crystal  system  method  remark  out-of-plane polar cation-anion offset in cation plane 8 [Å]
MFM capacitor at V = 0 (film: Pca21 ZrO₂ (001), both electrodes: TiN (111) with Ti termination)  8 cation planes thick, rock-salt TiN strained to fit the film, abrupt single-domain model, polarization counted from cubic fluorite, with 1/2 O added for each outermost cation at its top interface, polarized toward the top interface, planes counted from the interface that the polarization points away from  r2SCAN+rVV10  not checked against measurements  -0.12